Task: estimate the r2SCAN meta-GGA result for a Ga atom (neighbours O at 1.83, 1.85 and 1.90 Å; H at 1.60 Å; nearest metal Zn at 3.13 Å; 1.6 Å from the defect) at an O vacancy holding one H (charge +1; as H on metal; the missing O was bonded to 2 In, 1 Ga and 1 Zn; nearest metals Ga at 1.8 Å, Zn at 2.0 Å, In at 2.5 Å, In at 3.1 Å and In at 3.7 Å) in amorphous InGaZnO4 of low density (5.24 g/cm³) (remark: not checked against measurements; a learned potential made the glass; without the cell's charged background, about 0.2 eV higher per unit of positive charge; with the core hole its sign may differ).
Answer: initial-state Ga 1s binding energy relative to the average for gallium in the defect-free film -0.03 eV and initial-state Ga 1s core-level binding energy shift relative to the same atom in the defect-free structure -0.10 eV